First-principles data

formula & system & theory & remark & bond distance R(W–H) [Å] & bond distance R(W–O) [Å] & lower end of the W–W bond-length range [Å] & longest W–W bond length [Å] \\
\hline
W(110), with half a layer of O in threefold hollows (2×1) & surface W atom (bonded to H, O and 10 W; 1.1 Å below the adsorbate-free surface's top heavy atom) beside the adsorbed product of the step N2H4 → NHNH2* + H* (N2H4 dissociates at a bond to H), coverage 0.88 per nm² & r2SCAN+rVV10 & the product may have lower forms & 1.85 & 2.07 & 2.63 & 3.22 \\